First-principles data

PBEsol run on GeSiN2O [Cm, no. 8], -3.6% (001) biaxial strain finished: εzz (z normal to the (001) plane) = 1.802 %
PBEsol run on Li2TaNbO6 [C2] finished: hole effective mass (harmonic mean over directions) = 1.570 m_e
PBEsol run on PtPdSi2 [Pmc21], +3.6% biaxial strain in the (010) plane finished: density of states N(E) averaged over approximately EF ± 0.2 eV = 0.240 states/eV per atom, E_strained − E_unstrained = 26.84 meV per atom, ⟨σ∥⟩ (tension positive) = 8.020 GPa
WC run on Ta2WC3 [P-3m1, no. 164] finished: density of states N(E) averaged over approximately EF ± 0.2 eV = 0.377 states/eV per atom
revTPSS run on WCoCuAl [P4mm, no. 99] finished: density of states N(E) averaged over approximately EF ± 0.2 eV = 0.540 states/eV per atom, mean Fermi speed = 3.772 10⁵ m/s
optB88-vdW run on HfTi3Si8 [Amm2, no. 38] finished: density of states N(E) averaged over approximately EF ± 0.4 eV = 0.293 states/eV per atom
LDA run on Ta2SSe3 [P3m1, no. 156] (remark: doubtful: it includes the strain energy of another functional's geometry) finished: formation energy from the elements = -0.93 eV per atom
r2SCAN run on V3PdZn8 [P4/mmm, no. 123] (remark: not the ground state) finished: net magnetic moment μ = 0.40 μ_B/atom
SevenNet-0 (machine-learned potential) run on antiferroelectric PbZrO3 finished: formation energy from the elements = -2.47 eV per atom
PBEsol run on Sr2CuBiO6 [Fm-3m, no. 225] finished: atomic volume = 13.0 Å³ per atom
PBE run on Mn2Rh2SbAs3 [Pm, no. 6] finished: formation energy from the elements = -0.30 eV per atom
PBEsol run on L12 Ag3Au [Pm-3m, no. 221] (remark: without LO-TO splitting) finished: highest-frequency Γ mode without LO–TO splitting = 172 cm-1